First-principles data

Compound & System & Method & Remark & Result \\
\hline
clean ($\bar{1}$11) face of HfO$_{2}$ in the monoclinic phase & surface O atom (bonded to 3 Hf, and to Si of the adsorbate; 0.5 Å below the adsorbate-free surface's top heavy atom) beside intact adsorbed SiH2(NHtBu)2, adsorbed at a surface density of 0.76 × 10¹⁴ per cm² & r2SCAN ΔSCF on r2SCAN+rVV10 geometries & its lab check passed, but had no case like this; at best metastable, as a reacted form is lower & core-level O 1s binding energy (from the vacuum level of the adsorbate-free surface, calibrated to one measured line) 536.26 eV; core-level O 1s binding-energy shift (relative to the substrate's own line) 0.77 eV; initial-state part of the O 1s shift (relative to the substrate's own line) 0.43 eV; final-state (screening) part of the O 1s shift (relative to the substrate's own line) 0.34 eV \\
α-cristobalite SiO2(101) with 4.9 Cl per nm² & O atom (in O3; bonded to 2 O) of reacted O3 (turned into ClO3 (with Cl from the slab, on Si)), coverage 0.61 per nm² & HSE06 ΔSCF on r2SCAN+rVV10 geometries & its lab check passed, but had no case like this; other products may be lower; less sure, as electrons probably drifted into a level that the hole pulls down & core-level O 1s binding energy (from the vacuum level of the adsorbate-free surface, calibrated to one measured line) 541.88 eV; core-level O 1s binding-energy shift (relative to the substrate's own line) 3.46 eV \\
hydroxylated wurtzite ZnO(0001) (5.6 bridging OH/nm²) & surface O atom (bonded to H and 2 Zn; 0.2 Å above the adsorbate-free surface's top heavy atom; one of 2 alike) beside intact adsorbed pyridine, adsorbed at a surface density of 0.92 × 10¹⁴ per cm² & r2SCAN ΔSCF on r2SCAN+rVV10 geometries & the slab has an unscreened polarization field; the slab's own field lowers the top's lines by roughly 0.2 eV against the substrate's; a bond of the surface opens & core-level O 1s binding energy (from the vacuum level of the adsorbate-free surface, calibrated to one measured line) 534.23 eV; core-level O 1s binding-energy shift (relative to the substrate's own line) 0.95 eV; initial-state part of the O 1s shift (relative to the substrate's own line) -0.09 eV \\
hydroxylated monoclinic ZrO$_{2}$(001) surface (7.5 bridging OH/nm²) & surface O atom (bonded to 2 Zr, and to Al of the adsorbate; 0.1 Å below the adsorbate-free surface's top heavy atom) beside the adsorbed product of the step O-H* + AlEt3 → O-AlEt2* + C2H6, adsorbed at a surface density of 0.93 × 10¹⁴ per cm² & r2SCAN ΔSCF on r2SCAN+rVV10 geometries & its lab check passed, but had no case like this; the product may have lower forms & core-level O 1s binding energy (from the vacuum level of the adsorbate-free surface, calibrated to one measured line) 534.72 eV; core-level O 1s binding-energy shift (relative to the substrate's own line) -0.30 eV; initial-state part of the O 1s shift (relative to the substrate's own line) -0.72 eV; final-state (screening) part of the O 1s shift (relative to the substrate's own line) 0.42 eV \\